DFT results

## BeCdZn2Se4 in Pmm2
r²SCAN results
remark: without LO-TO splitting
highest zone-center phonon: 493 cm⁻¹

## hexagonal Ti₃Co₂Ir₃ in P-62m, no. 189, -3.6% axial strain along [0001] at fixed cross-section
PBEsol results
lowest optical phonon at the zone centre (negative if imaginary): 90.64 cm⁻¹

## hexagonal close-packed Al, +1.6% axial strain along [0001] at fixed cross-section
EAM (force field) results
energy relative to the unstrained cell: 1.037 meV/atom
uniaxial stress, positive in tension: 1.287 GPa

## monoclinic BaSrPdPtH₈ in Cm, no. 8
MACE-MPA-0 (machine-learned potential) results
formation energy: -0.5 eV per atom